DFT results

scalar-relativistic r2SCAN run on two-atom system of uncharged Se and Te in free space, lowest-energy electronic solution found finished: gap from the lowest to the next electron configuration found with the atoms 0.7 Å apart = 0.70 eV